Simulation summary

BaAlCl5 (C2/c) / r²SCAN+rVV10 / electron density of states mass 0.51 m_e / effective density of conduction states at 300 K 9.2e+18 per cm³ / distance to the next conduction band 0.78 eV / hole mass 11 m_e / hole density of states mass 15 m_e / effective density of valence states at 300 K 1.5e+21 per cm³
C6H8CuN6O8 (P2_1/c) / r²SCAN+rVV10 / site moments (Cu) 0.70 μB
MgNiSnO(PO4)2 (Pnma) / HSE06 hybrid DFT / sizes of the largest moments within atomic spheres (Ni) 1.74 μB
ZnSbBO5 (C2/c) / r²SCAN shifted to the HSE06 gap / refractive index at 589 nm (at 14° from c) 1.84 / refractive index at 589 nm (at 41° from a) 1.88 / refractive index at 589 nm (along b) 1.90
ZrPd15Sn4 (P4/mmm) / r2SCAN meta-GGA / states at the Fermi level per eV per atom of its element (Zr 4d) 0.32 / states at the Fermi level per eV per atom of its element (Pd 4d) 0.10 / states at the Fermi level per eV per atom of its element (Sn 5s) 0.039 / states at the Fermi level per eV per atom of its element (Sn 5p) 0.25
CsRbNpCl6 (P-31c) / r²SCAN+U / magnetisation 0.10 T
C15H21BrO (P2_1) / r²SCAN+rVV10 / electrons per atom (filled shells, C 2p) 2.9 / band centre from the valence band top (filled shells, C 2p) -4.36 eV / electrons per atom (filled shells, H 1s) 0.7 / band centre from the valence band top (filled shells, H 1s) -4.92 eV / electrons per atom (filled shells, O 2p) 4.6 / band centre from the valence band top (filled shells, O 2p) -3.28 eV
La3Ag4Sn2Ge2 (Immm) / r2SCAN meta-GGA / unscreened plasma energy of free electrons 2.63 eV / least unscreened plasma energy over polarisations 1.96 eV / lowest plasmon 12.24 eV / sunlight absorbed by an opaque piece 50 % / daylight through a 10 nm film 23 % / width of hyperbolic range 0.00 eV
Cu3CdTi4O12 (Im-3) / r²SCAN+U / nearest neighbours (Cu–O) 1.96 Å / nearest neighbours (Ti–O) 1.96 Å / nearest neighbours (Cd–O) 2.61 Å
TaPdPt (Ama2) / r2SCAN meta-GGA / electrons per atom (filled shells, Ta 5d) 3.8 / band centre from the Fermi level (filled shells, Ta 5d) -3.39 eV / electrons per atom (filled shells, Pd 4d) 9.2 / band centre from the Fermi level (filled shells, Pd 4d) -3.68 eV / electrons per atom (filled shells, Pt 5d) 8.9 / band centre from the Fermi level (filled shells, Pt 5d) -3.99 eV
Co4Rh3Ir2 (C2/m) / r2SCAN meta-GGA / net magnetic moment 0.0 μB/atom
Ca2PdAlO6 (P21/c) / r2SCAN meta-GGA / bulk modulus 179 GPa
Al4As2O9 (Pbam) / r2SCAN meta-GGA / mean Bader charge (Al) 2.59 e / mean Bader charge (As) 1.84 e / mean Bader charge (O) -1.56 e
LiGe2O2(AsO4) (C2/c) / r2SCAN meta-GGA / mean Bader charge (Li) 0.91 e / mean Bader charge (Ge) 2.50 e / mean Bader charge (As) 1.83 e / mean Bader charge (O) -1.29 e
Pb3SnTe4 (Pm-3m) / GW (G0W0 from HSE06) / theoretical least direct gap 0.48 eV / quasiparticle weight at valence top 0.77 / quasiparticle weight at conduction bottom 0.77
Zr3Al2N (P4_132) / r2SCAN meta-GGA / electrons per atom (filled shells, Zr 4d) 2.9 / band centre from the Fermi level (filled shells, Zr 4d) -1.94 eV / electrons per atom (filled shells, Al 3p) 2.3 / band centre from the Fermi level (filled shells, Al 3p) -2.64 eV / electrons per atom (filled shells, N 2p) 4.1 / band centre from the Fermi level (filled shells, N 2p) -4.20 eV